Simulation summary

C11b Zr2Pd
functional: MACE-MPA-0 (machine-learned potential)
formation energy from the elements: -0.50 eV per atom

tetragonal PtPdIn4 in P4/mmm
functional: DFT-r2SCAN
formation energy from the elements: -0.54 eV per atom

monoclinic V2TiReS8 in Pm
functional: PET-OMat-S (machine-learned potential)
remark: doubtful: it includes the strain energy of another functional's geometry
formation energy from the elements: -0.88 eV per atom

Pd4Cd5 in C2/m
functional: DFT-PBEsol
formation energy from the elements: -0.34 eV per atom

Co6Zn2CdSi3 in Cmmm
functional: DFT-PBEsol
formation energy from the elements: -0.37 eV per atom

cubic NbAg3 in Pm-3m
functional: SevenNet-0 (machine-learned potential)
formation energy from the elements: 0.34 eV per atom

tetragonal FeCo5Ga2 in I4/mmm
functional: DFT-PBEsol
formation energy from the elements: -0.13 eV per atom

orthorhombic CrPt in Pmma
functional: DFT (LDA)
remark: not the ground state; doubtful
formation energy from the elements: -0.20 eV per atom

tetragonal InSbS2 in P4/mmm
functional: DFT-r2SCAN
formation energy from the elements: -0.23 eV per atom

orthorhombic EuPtAs2 in Cmcm
functional: PET-OMat-S (machine-learned potential)
formation energy from the elements: -0.86 eV per atom

tetragonal EuCuAs in P4/nmm
functional: BEEF-vdW
remark: doubtful: it includes the strain energy of another functional's geometry
formation energy from the elements: -0.72 eV per atom

rhombohedral ZrV2C2 in R-3m
functional: BEEF-vdW
formation energy from the elements: -0.54 eV per atom

trigonal Pd2AsTe3 in P-3m1
functional: SG4
formation energy from the elements: -0.30 eV per atom

TeAsBr in P3m1
functional: RPA@r2SCAN
formation energy from the elements: -0.28 eV per atom

Fe2Al2Si in P-3m1
functional: DFT-PBEsol
formation energy from the elements: -0.38 eV per atom

monoclinic Y4Ni4Ga in C2/m
functional: DFT-r2SCAN
formation energy from the elements: -0.48 eV per atom

trigonal Sr3Bi2 in P-3m1
functional: DFT-PBEsol
formation energy from the elements: -0.91 eV per atom

SnGeSe2 in P21/c
functional: DFT (LDA)
remark: doubtful: it includes the strain energy of another functional's geometry
formation energy from the elements: -0.31 eV per atom

trigonal SrRhO6Br in P312
functional: DFT-HSE06
remark: doubtful: two programs disagree under PBEsol
formation energy from the elements: -0.83 eV per atom

ScTlS2 in R-3m
functional: DFT-HSE06
formation energy from the elements: -1.55 eV per atom

rhombohedral Sc2Rh4ZnGe in R-3m
functional: DFT-r2SCAN
formation energy from the elements: -0.93 eV per atom

trigonal La2AsBr2 in P-3m1
functional: MACE-MPA-0 (machine-learned potential)
remark: doubtful: it includes the strain energy of another functional's geometry
formation energy from the elements: -1.92 eV per atom

KNa2YCl6 in R3
functional: DFT-HSE06
formation energy from the elements: -2.20 eV per atom

V4AuAlGe2 in P-6m2
functional: DFT (LDA)
formation energy from the elements: -0.01 eV per atom

rhombohedral ordered Cs1.5K1.5As in R-3m
functional: SG4
formation energy from the elements: -0.09 eV per atom

ScHf3C2Te2 in P3m1
functional: mBEEF
formation energy from the elements: -0.93 eV per atom

Mg2AuAlTe4 in I-42m
functional: vdW-DF-cx
formation energy from the elements: -0.47 eV per atom

tetragonal ScPb2TaO6 in P4/mmm
functional: MACE-MPA-0 (machine-learned potential)
formation energy from the elements: -2.48 eV per atom

ordered GeSe0.75Te0.25, ultrathin sheet
functional: DFT-PBEsol
formation energy from the elements: -0.12 eV per atom

rhombohedral LiLuS2 in R-3m
functional: DFT-HSE06
formation energy from the elements: -2.03 eV per atom

hexagonal Ti2PtPdGa2 in P-6m2
functional: DFT-r2SCAN
formation energy from the elements: -0.79 eV per atom

tetragonal ZrAgGe in I4/mmm
functional: DFT-PBEsol
formation energy from the elements: -0.56 eV per atom